Calculated properties

Task: estimate the r2SCAN+U result for the chromium vanadium molybdenum oxide CrVMoO7 in P-1.
Answer: magnetic moment 0.00 μB per atom

Q: What does r²SCAN give for L21 Fe2HfSi?
A: The magnetic moment is 0.00 μB per atom.

Q: What does HSEsol give for CuBS2 in I-42d?
A: The magnetic moment is 0.00 μB per atom.

Q: What does r2SCAN+rVV10 give for the cesium uranium sulfide CsUS3 in P6_3/mmc?
A: The magnetic moment is 0.00 μB per atom.

Task: estimate the r2SCAN+rVV10 result for NiIBr in Pnma.
Answer: magnetic moment 0.00 μB per atom

Task: estimate the r2SCAN+U result for AlCrF5 in P-1.
Answer: magnetic moment 0.00 μB per atom

Task: estimate the r²SCAN result for the calcium magnesium zinc phosphide CaMg3Zn2P4 in P-3m1.
Answer: magnetic moment 0.00 μB per atom

Q: What does GGA-PBE give for intermetallic Hf2ZnGa in I4/mmm?
A: The magnetic moment is 0.00 μB per atom.

Q: What does r²SCAN give for the calcium manganese nitride CaMnN2 in R-3m?
A: The magnetic moment is 0.00 μB per atom.

Task: estimate the r²SCAN result for intermetallic Li2PrPb6 in F-43m (remark: 4f moments left out).
Answer: magnetic moment 0.00 μB per atom

Task: estimate the r²SCAN result for the tungsten iron boride WFeB2 in Pnma.
Answer: magnetic moment 0.00 μB per atom

Q: What does r²SCAN give for intermetallic ZrTi in P-6m2?
A: The magnetic moment is 0.00 μB per atom.